First-principles data

[mTASK] monoclinic Al1 Ga1 Mg1 Se2 Te2 in C2: calculated bandgap = 2.86 eV